Computed values

Q: What does r2SCAN+rVV10 give for a (0001)-oriented surface of Ga₃InS₄ (P6₃/mmc)?
A: The ionization potential is 6.2 eV.

Q: What does r2SCAN+rVV10 give for a (0 0 1)-oriented surface of PdS₃Si (C2/m)?
A: The ionization potential is 6.2 eV.